DFT results

At the ensemble Monte Carlo (on r²SCAN's valleys corrected by HSE06) level, AlSe (P-6m2) shows a maximum electron drift velocity of 0.74 10⁷ cm/s, a field strength at which the electron drift velocity rises to 90% of its maximum of 200 kV/cm, a MC-simulated electron mobility μn along the applied field of 61 cm2/V·s, an average carrier energy for electrons under a 20 kV/cm applied field of 0.041 eV, a mean electron velocity over the first 50 nm of travel (E = 20 kV/cm) of 0.11 10⁷ cm/s and an electron drift velocity vd at E = 20 kV/cm of 0.118 10⁷ cm/s. According to ensemble Monte Carlo (on r²SCAN's valleys corrected by HSE06), CaLaAlO4 (I4mm) has a maximum electron drift velocity of 1.67 10⁷ cm/s, a field strength at which the electron drift velocity rises to 90% of its maximum of 640 kV/cm, a MC-simulated electron mobility μn along the applied field of 89 cm2/V·s, an average carrier energy for electrons under a 300 kV/cm applied field of 0.068 eV, a mean electron velocity over the first 50 nm of travel (E = 300 kV/cm) of 1.09 10⁷ cm/s and an electron drift velocity vd at E = 300 kV/cm of 1.11 10⁷ cm/s. At the ensemble Monte Carlo (on r²SCAN's valleys corrected by HSE06) level, K2Zn3SnP4 (C222) (bands: hse06, direction: fastest, kelvin: 300, field: 100, length: 50) (remark: with imaginary phonons left out, with couplings borrowed from higher states, still rising where the simulation ends) shows a maximum electron drift velocity of 1.34 10⁷ cm/s. At the ensemble Monte Carlo (on r²SCAN's valleys corrected by HSE06) level, ZnAlAsS (R3m) (bands: hse06, direction: fastest, kelvin: 300, field: 100, length: 50) shows a maximum electron drift velocity of 1.59 10⁷ cm/s, a field strength at which the electron drift velocity rises to 90% of its maximum of 33 kV/cm, a field strength at which the electron drift velocity vd peaks of 47 kV/cm, an electron velocity roll-off from the peak field Ep to 2E_p of 25 %, an electron drift velocity vd at E = 100 kV/cm of 1.17 10⁷ cm/s and an average carrier energy for electrons under a 100 kV/cm applied field of 0.452 eV. At the ensemble Monte Carlo (on r²SCAN's valleys corrected by HSE06) level, PbZrO4 (P2/c) (bands: hse06, direction: fastest, kelvin: 300, field: 100, length: 50) shows a maximum electron drift velocity of 1.333 10⁷ cm/s, a field strength at which the electron drift velocity rises to 90% of its maximum of 400 kV/cm, an electron velocity roll-off from the peak field Ep to 2E_p of 8 %, an electron drift velocity vd at E = 100 kV/cm of 0.67 10⁷ cm/s, an average carrier energy for electrons under a 100 kV/cm applied field of 0.053 eV and a mean electron velocity over the first 50 nm of travel (E = 100 kV/cm) of 0.64 10⁷ cm/s. According to ensemble Monte Carlo (on r²SCAN's valleys corrected by HSE06, with an input set by hand), chalcopyrite CuBS2 (bands: hse06, direction: fastest, kelvin: 300, field: 100, length: 50, screening: 0.039) (remark: with an input chosen by hand) has a maximum electron drift velocity of 1.69 10⁷ cm/s, a field strength at which the electron drift velocity rises to 90% of its maximum of 80 kV/cm, an electron velocity roll-off from the peak field Ep to 2E_p of 17 %, an electron drift velocity vd at E = 100 kV/cm of 1.64 10⁷ cm/s, an average carrier energy for electrons under a 100 kV/cm applied field of 0.148 eV and a mean electron velocity over the first 50 nm of travel (E = 100 kV/cm) of 1.55 10⁷ cm/s. According to ensemble Monte Carlo (on r²SCAN's valleys corrected by HSE06), RhAs2 (rhodium diarsenide) (P21/c) (remark: still rising where the simulation ends) has a maximum electron drift velocity of 0.35 10⁷ cm/s. At the ensemble Monte Carlo (on r²SCAN's valleys corrected by HSE06, with an input set by hand) level, InSiS3 (R-3) (bands: hse06, direction: fastest, kelvin: 300, field: 100, length: 50, mass: 0.325) (remark: with an input chosen by hand) shows a maximum electron drift velocity of 1.00 10⁷ cm/s, a field strength at which the electron drift velocity rises to 90% of its maximum of 96 kV/cm, a field strength at which the electron drift velocity vd peaks of 130 kV/cm, an electron velocity roll-off from the peak field Ep to 2E_p of 26 %, an electron drift velocity vd at E = 100 kV/cm of 0.92 10⁷ cm/s and an average carrier energy for electrons under a 100 kV/cm applied field of 0.103 eV.